Crystal  Space group  Method  Result
Ba<sub>4</sub>CuO<sub>5</sub>  #87  BEEF-vdW  magnetic moment 0.10 Bohr magnetons per atom
CeScNi<sub>2</sub>Bi<sub>2</sub>  #115  PET-OMat-S (machine-learned potential)  formation energy per atom -0.56 eV atom⁻¹
Nb<sub>4</sub>W<sub>2</sub>Ta<sub>3</sub>  #164  r2SCAN  formation energy per atom -0.01 eV atom⁻¹
Mn<sub>5</sub>Ge  #189  MACE-MPA-0 (machine-learned potential)  Voigt–Reuss–Hill shear modulus 53.16 GPa; VRH Young's modulus 141.5 GPa; elastic modulus C<sub>11</sub> 242.2 GPa; elastic modulus C<sub>12</sub> 139.8 GPa; elastic modulus C<sub>13</sub> 59.31 GPa; elastic modulus C<sub>33</sub> 261.1 GPa